DFT results

rhombohedral vanadium(III) oxide, +0.5% biaxial strain parallel to (11$\bar{2}$0) by DFT (LDA) → density of states within about 0.2 eV of the Fermi level 0.651 states/eV per atom, spin polarisation near the Fermi level 51.91 %, largest spin moment on one atom 0.933 μB; vs experiment: unstrained V2O3 (R-3c): ordered moment = 1.2 μB (for V)
Sc$_{2}$CoRh$_{3}$Sn$_{2}$ [Fmmm], uniaxial strain ε = +1.5% along [100] by DFT-PBEsol → density of states within about 0.2 eV of the Fermi level 0.569 states/eV per atom, energy relative to the unstrained cell 0.966 meV/atom, uniaxial stress, positive in tension 1.616 GPa
ZrPt$_{2}$S$_{3}$Se$_{3}$ [P3m1] by vdW-DF-C09 → density of states within about 0.2 eV of the Fermi level 0.093 states/eV per atom
PtCo$_{8}$ [I4/mmm] by hybrid DFT (HSE06) → density of states within about 0.2 eV of the Fermi level 0.412 states/eV per atom, spin polarisation near the Fermi level -53.34 %, largest spin moment on one atom 2.068 μB
ZnNi$_{5}$ [P$\bar{6}$2m] by hybrid DFT (HSE06) → density of states within about 0.2 eV of the Fermi level 0.364 states/eV per atom, spin polarisation near the Fermi level -36.33 %, largest spin moment on one atom 0.832 μB
TiAgB [P$\bar{3}$m1] by DFT (r2SCAN) → density of states within about 0.2 eV of the Fermi level 0.468 states/eV per atom
Ba2AuCuAs2 [P-6m2] by vdW-DF3-opt2 → density of states within about 0.2 eV of the Fermi level 0.115 states/eV per atom
Mn$_{8}$Sn [I4/mmm], uniaxial strain ε = +2% along [001] by hybrid DFT (HSE06) → density of states within about 0.2 eV of the Fermi level 0.486 states/eV per atom, energy relative to the unstrained cell 3.145 meV/atom, uniaxial stress, positive in tension 4.424 GPa
Ca$_{5}$Au$_{4}$Ga [P4/mmm], using the Ca$_{5}$Au$_{4}$Mg cell parameters by hybrid DFT (HSE06) (remark: doubtful) → density of states within about 0.2 eV of the Fermi level 0.485 states/eV per atom
ZnPbTi$_{4}$N$_{2}$ [P$\bar{6}$m2], +1.6% (0001) biaxial strain, out-of-plane dimension fixed by DFT (LDA) → density of states within about 0.2 eV of the Fermi level 0.588 states/eV per atom, energy relative to the unstrained cell 7.156 meV/atom, mean in-plane stress, positive in tension 5.395 GPa
MoIr5Si4 [P4/mmm] by DFT (r2SCAN) → density of states within about 0.2 eV of the Fermi level 0.382 states/eV per atom
ordered Mg$_{1.5}$Hg$_{0.5}$Au [P4/mmm], using the Mg$_{3}$IrAu$_{2}$ cell parameters by DFT-PBEsol → density of states within about 0.2 eV of the Fermi level 0.253 states/eV per atom